crystal	space group	system	method	remark	result
tetragonal BaAl₁₁	I4₁/amd	H at an interstitial site (Hᵢ)	r2SCAN	-	single-atom hydrogen binding energy in the host -0.36 eV; partial atomic volume of a single added H atom 1.4 Å³; M_tot(host cell + one H atom) − M_tot(host cell) 0.00 μB
tetragonal SrNiGe₃	I4mm	H at an interstitial site (Hᵢ)	r2SCAN	-	single-atom hydrogen binding energy in the host -0.48 eV; partial atomic volume of a single added H atom 3.9 Å³; M_tot(host cell + one H atom) − M_tot(host cell) 0.00 μB
cubic Ir₂BeGa	Fm3̄m	H at an interstitial site (Hᵢ)	r2SCAN	-	single-atom hydrogen binding energy in the host -0.78 eV; partial atomic volume of a single added H atom 3.5 Å³; M_tot(host cell + one H atom) − M_tot(host cell) 0.00 μB
trigonal MnCo₂	P3̄m1	H at an interstitial site (Hᵢ)	r2SCAN	-	single-atom hydrogen binding energy in the host -0.36 eV; partial atomic volume of a single added H atom 3.6 Å³; M_tot(host cell + one H atom) − M_tot(host cell) 0.07 μB; decrease in total magnetic moment on adding one H atom -0.07 μB
Ru2Si3	Pbcn	interstitial H	r2SCAN	may include the filling of a band	single-atom hydrogen binding energy in the host -0.92 eV
tetragonal MoNi₄	I4/m	H at an interstitial site (Hᵢ)	r2SCAN	in a cell of 15 atoms	single-atom hydrogen binding energy in the host 0.00 eV; partial atomic volume of a single added H atom 2.1 Å³
rhombohedral BaNi₁₂B₆	R3̄m	H at an interstitial site (Hᵢ)	r2SCAN	-	single-atom hydrogen binding energy in the host -0.12 eV; partial atomic volume of a single added H atom 2.5 Å³; M_tot(host cell + one H atom) − M_tot(host cell) 0.00 μB
C16 CuAl₂	-	H at an interstitial site (Hᵢ)	r2SCAN	-	single-atom hydrogen binding energy in the host -0.34 eV; partial atomic volume of a single added H atom 6.2 Å³; M_tot(host cell + one H atom) − M_tot(host cell) 0.00 μB
rhombohedral Mg₆Zn₇	R3̄m	H at an interstitial site (Hᵢ)	r2SCAN	-	single-atom hydrogen binding energy in the host -0.17 eV; partial atomic volume of a single added H atom 2.1 Å³; M_tot(host cell + one H atom) − M_tot(host cell) 0.00 μB
La3Mg5	Cmmm	interstitial H	r2SCAN	-	single-atom hydrogen binding energy in the host 0.68 eV; partial atomic volume of a single added H atom -0.4 Å³; M_tot(host cell + one H atom) − M_tot(host cell) 0.00 μB
trigonal IrGe₄	P3₁21	H at an interstitial site (Hᵢ)	r2SCAN	-	single-atom hydrogen binding energy in the host -0.58 eV; partial atomic volume of a single added H atom 5.3 Å³; M_tot(host cell + one H atom) − M_tot(host cell) 0.00 μB
tetragonal CrRh₁₈Zn₁₀B₈	P4/mbm	H at an interstitial site (Hᵢ)	r2SCAN	-	single-atom hydrogen binding energy in the host -0.02 eV; partial atomic volume of a single added H atom 3.9 Å³; M_tot(host cell + one H atom) − M_tot(host cell) 0.00 μB